Computed values

compound & space group & system & functional & remark & result \\
\hline
calcium indate & Fd3̄m, cubic & native oxygen interstitial & r2SCAN with HSE06 band edges & - & transition level ε(+2/+1) measured from the VBM 0.20 eV \\
3R-molybdenum disulfide & R3m, rhombohedral & tantalum on the molybdenum site & HSE06 & - & transition level ε(0/-1) measured from the VBM 0.08 eV; transition level ε(0/-1) measured down from the CBM 1.20 eV \\
Li₈Nb₂O₉ & P1̄, triclinic & niobium-on-lithium antisite defect, Wyckoff position 2i (0.29, 0.63, 0.05) & r2SCAN with HSE06 band edges & further charges may be stable & transition level ε(-1/-2) measured from the VBM 4.86 eV; transition level ε(-1/-2) measured down from the CBM 0.08 eV \\
cubic diamond (carbon) & - & zinc substitutional & r2SCAN with HSE06 band edges & - & transition level ε(-1/-2) measured from the VBM 3.22 eV; transition level ε(-1/-2) measured down from the CBM 2.08 eV \\
AgScSe₂ & P3̄m1, trigonal & missing selenium atom & HSE06 & further charges may be stable & transition level ε(+2/0) measured from the VBM 0.57 eV; transition level ε(+2/0) measured down from the CBM 0.95 eV \\
tilasite (CaMg(AsO₄)F) & - & molybdenum on the arsenic site & r2SCAN with HSE06 band edges & - & transition level ε(0/-1) measured from the VBM 5.59 eV; transition level ε(0/-1) measured down from the CBM 0.73 eV \\
stannite Cu2CdSnS4 & I-42m & Cu on Sn's site & HSE06 & further charges may be stable & transition level ε(-1/-2) measured from the VBM 0.71 eV; transition level ε(-1/-2) measured down from the CBM 0.49 eV \\
thallium bismuth sulfide & R3̄m, rhombohedral & thallium-on-bismuth antisite defect & HSE06 & further charges may be stable & transition level ε(0/-2) measured from the VBM 0.38 eV; transition level ε(0/-2) measured down from the CBM 0.45 eV \\